DFT results

Ca2OsO6 (space group P-3), lattice parameters set to Sr2OsO6 values by r²SCAN+D3(BJ) -> lowest optical phonon at the zone centre (negative if imaginary) 83.52 cm⁻¹, mean electronic relative permittivity 6.653, long-wavelength refractive index (mean over directions) 2.579
Rb2TlKH4 (space group Cmmm), lattice parameters set to CsRb2KH4 values by r²SCAN -> lowest optical phonon at the zone centre (negative if imaginary) -242.1 cm⁻¹
Zn5STe4 (space group I-4) by SG4 -> lowest optical phonon at the zone centre (negative if imaginary) 61.06 cm⁻¹, mean electronic relative permittivity 8.585, long-wavelength refractive index (mean over directions) 2.930
Al2ZnGeN4 (space group I-4) by r²SCAN -> lowest optical phonon at the zone centre (negative if imaginary) 202.3 cm⁻¹
Na2MnSnSTe3 (space group Cm) by r²SCAN -> lowest optical phonon at the zone centre (negative if imaginary) 50.49 cm⁻¹
Ni2Sn3 (space group P-3m1) by MACE-MPA-0 (machine-learned potential) -> lowest optical phonon at the zone centre (negative if imaginary) 56.19 cm⁻¹
Al2Te5 (space group Cmc21), biaxially strained by +2% in the (001) plane by PET-OMAD-S+D3(BJ) (machine-learned potential) -> lowest optical phonon at the zone centre (negative if imaginary) 26.71 cm⁻¹
A15 tungsten, biaxially strained by -1.2% in the (110) plane by GGA-PBEsol -> lowest optical phonon at the zone centre (negative if imaginary) 100.7 cm⁻¹
HfIr2Ga (space group I4/mmm), (001) plane strained biaxially by -2.4%, remaining dimensions unchanged by GGA-PBEsol -> lowest optical phonon at the zone centre (negative if imaginary) 134.9 cm⁻¹
NbNi2 (space group Cmcm), biaxially strained by -0.8% in the (001) plane by HSE (remark: doubtful) -> lowest optical phonon at the zone centre (negative if imaginary) 42.45 cm⁻¹
β-HgS (space group F-43m), +0.5% uniaxial strain along [001] by optPBE-vdW -> lowest optical phonon at the zone centre (negative if imaginary) 149.5 cm⁻¹
HfRuIrSi2 (space group I-4m2) by MACE-MPA-0 (machine-learned potential) -> lowest optical phonon at the zone centre (negative if imaginary) 17.53 cm⁻¹
AgLi2PS4 (space group I-42m), +2.25% shear strain between [100] and [001] by PET-OMat-S (machine-learned potential) -> lowest optical phonon at the zone centre (negative if imaginary) 51.31 cm⁻¹
3R-tantalum disulfide, biaxially strained by -1% in the (0001) plane by HSE06+D3(BJ) -> lowest optical phonon at the zone centre (negative if imaginary) 252.4 cm⁻¹
beta-copper(I) iodide (space group P-3m1) by PET-MAD-S 1.6+D3(BJ) (machine-learned potential) -> lowest optical phonon at the zone centre (negative if imaginary) 23.59 cm⁻¹
HfIrSb (space group F-43m), on the lattice of TiIrSb by GGA-PBEsol -> lowest optical phonon at the zone centre (negative if imaginary) 190.0 cm⁻¹